First-principles data

compound  space group  case  functional  remark  result
InGaZnO4  P2/m  vacant O site, Ga and Zn ordered in rows, charge 0, on the O site with 2 Ga at 1.88 to 2.15 Å and 2 Zn at 1.97 Å  r²SCAN  such values missed their lab check  O 1s binding energy shift relative to defect-free bulk in the initial-state approximation (single atom 3.3 Å from the defect centre) -0.09 eV; O 1s binding energy shift relative to defect-free bulk in the initial-state approximation (single atom 3.4 Å from the defect centre) -0.09 eV; O 1s binding energy shift relative to defect-free bulk in the initial-state approximation (single atom 4.3 Å from the defect centre) 0.28 eV
clean TiN(100)  -  reaction [CH3S]* + Ru(EtCp)2 → EtCp* + [CH3S]Ru(EtCp) (Ru(EtCp)2 = bis(ethylcyclopentadienyl)ruthenium) at a full inhibitor layer of methanethiol (bound by MeSH → CH3S* + ½ H2; 6.2 per nm²), 1.78 nm² cell  optB88-vdW//r²SCAN+rVV10  not checked against measurements; from a constrained structure, not a true saddle  transition-state energy relative to the separated reactants 5.25 eV; activation barrier from the adsorbed state 6.16 eV
bare Cu(111) slab  -  full inhibitor layer of 1,3-dimethylimidazol-2-ylidene (bound by IMe → C5H7N2* + ½ H2), 1.48 nm² cell, 3.4 molecules per nm²  RPBE//r²SCAN+rVV10  r2SCAN+rVV10 missed its lab check on layers' densities and losses  reaction energy per molecule, averaged over the layer 0.85 eV; ΔEr of re-attaching the weakest-held molecule 2.09 eV
α-quartz SiO2  P3221  N substituting for O, net spin 2 μB at charge +1 and 1 μB at charge 0  HISS + one-dimensional multiphonon theory with HSE06 coupling  such values missed their lab check badly, and real capture can be far faster  direct multiphonon hole capture cross-section at 300 K, charge state 0 1.6e-15 cm²
C substituting for S in free-standing monolayer 2H-MoS2  -  -  HSE06  a lower bound, as the guest's own compounds aren't counted; not checked against measurements  neutral formation energy, Mo-rich, with C from graphite 2.53 eV; neutral formation energy, S-rich, with C from graphite 3.99 eV
H-covered diamond(001)-2×1  -  neutral N atom on C's site, 1.01 nm² cell  r²SCAN+rVV10  a carrier lies partly on the slab's underside  Bader charge of the N atom (in the sixth atomic layer) -1.01 e; Bader charge of the N atom (in the ninth atomic layer) -1.02 e; Bader charge of the N atom (in the top atomic layer, without that site's H) -0.88 e
isolated system of one neutral cobalt atom and one neutral indium atom  -  lowest electronic state found, positive if the In end is positive  scalar-relativistic r²SCAN  -  dipole moment at a separation of 0.7 Å 2.25 D; dipole moment at a separation of 0.8 Å 0.61 D; dipole moment at a separation of 0.9 Å -1.39 D; dipole moment at a separation of 1 Å -1.22 D; dipole moment at a separation of 1.1 Å -1.35 D; dipole moment at a separation of 1.2 Å -0.85 D
silicon dangling bond back-bonded to three oxygen atoms near the interface of SiO2 with Si0.75Ge0.25(001) coherently strained to Si  -  3.6 Å into the amorphous SiO2 from interface 2, total charge 0, reaction: Si• + HCl → Si-Cl + H  RPBE  one path at one site in one model; the released atom ends up bonded, not free; an end point may not be fully relaxed; more than one step, with one saddle converged; not checked against measurements  apparent reaction barrier measured from the isolated neutral dangling bond and gaseous HCl 0.60 eV